Computed values

an O vacancy with added H near the interface of SiO2 on Si(001) (model 3), 0.3 Å into the Si from interface 1 / HSE (remark: one site in one model; not checked against measurements) / binding energy (positive if bound) relative to interstitial H 8.3 Å into the Si (Fermi level at the VBM of Si): 1.13 eV / binding energy (positive if bound) relative to interstitial H 8.3 Å into the Si (Fermi level at mid-gap of Si): 1.13 eV / binding energy (positive if bound) relative to interstitial H 8.3 Å into the Si (Fermi level at the CBM of Si): 1.10 eV